{"formula": "Au1 Cl6 Na2 Y1", "sg": "Fm-3m, #225", "case": "at 4 GPa", "xc": "HSE06", "computed smallest direct gap [eV]": 3.616}
{"formula": "4H-ZnSe", "xc": "HSE06@PBE", "computed smallest direct gap [eV]": 2.329, "experiment": "ZnSe (zincblende, F-43m): band gap = 2.82 eV (direct)"}